Simulation summary

beryllium palladium fluoride BePdF6 (space group No. 148)
functional: revPBE
remark: doubtful
mean electron effective mass: 3.54 electron masses

NbW3S7Se (space group No. 6), -1.5% uniaxial strain along [010]
functional: PBE+D3(BJ)
remark: doubtful
density of states within about 0.4 eV of the Fermi level: 0.237 states/eV per atom

Mg3SSe2 (space group P3m1)
functional: PBEsol
remark: without LO-TO splitting
highest zone-center phonon frequency: 357 cm⁻¹

TaNbSe3 (space group P21/m), +3% uniaxial strain along [010], other dimensions held
functional: PET-OMAD-S (machine-learned potential)
energy relative to the unstrained cell: 6.796 meV/atom
uniaxial stress, positive in tension: 3.684 GPa

titanium niobium silicide TiNbSi4 (space group No. 22)
functional: SevenNet-l3i5 (machine-learned potential)
lowest optical phonon at the zone centre (negative if imaginary): 142.5 cm⁻¹

ilmenite-type MnNiO3 (space group R-3), +4.5% uniaxial strain along [1-100], other dimensions held
functional: PBE
remark: not the ground state
net magnetic moment: 1.0 μB per atom
expt.: unstrained MnNiO3 (R-3): saturation moment per atom = 0.088 μB (298 K, room temperature, not ground state)

indium gallium aluminum phosphide InGaAl3P5 (space group No. 44)
functional: PET-OMat-S (machine-learned potential)
volume: 22 Å³ per atom

Pb2HfRuO6 (space group P4/mmm)
functional: MACE-MPA-0 (machine-learned potential)
volume: 14 Å³ per atom